Simulation summary

| crystal | space group | functional | remark | result |
|---|---|---|---|---|
| Br2 Cd3 Cl1 Sb1 | Pm, No. 6 | HSE06 | - | assured Nv*K* for electrons (HSE06) 1; assured electron density-of-states effective mass (HSE06) 0.22 m0; minimum direct CB1–CB2 splitting near the CBM (HSE06, up to 5 eV) 0.77 eV; HSE06 max(⟨me*⟩, ⟨mh*⟩) 0.357 m0 |
| In1 Pr1 Ra2 Se5 | Cmc21, No. 36 | HSE06 | without spin-orbit coupling | assured Nv*K* for electrons (HSE06) 1; assured electron density-of-states effective mass (HSE06) 0.26 m0; minimum direct CB1–CB2 splitting near the CBM (HSE06, up to 5 eV) 0.67 eV |
| Ba2 In1 Pr1 Te5 | Cmc21, No. 36 | HSE06 | without spin-orbit coupling | assured Nv*K* for electrons (HSE06) 1.2; assured electron density-of-states effective mass (HSE06) 0.28 m0; minimum direct CB1–CB2 splitting near the CBM (HSE06, up to 5 eV) 0.33 eV |